DFT results

PBEsol gives VAg2 [Cmcm] (remark: doubtful) a mean nearest-neighbour (NN) spacing of 2.772 Å, a lattice parameter a of 8.355 Å and a ⟨d⟩ from the Ag site to its 10 NNs of 2.823 Å.